Calculated properties

BaPdO3 (space group P63mc), (10-10) surface, 14.7 Å film; HSE; ionization potential (IP): 4.92 eV
Hf2ZrAgN (space group P4/mmm), neutral Hf-on-Zr antisite, 30-atom cell; vdW-DF2; DOS within ~0.4 eV of EF: 0.583 states/eV per atom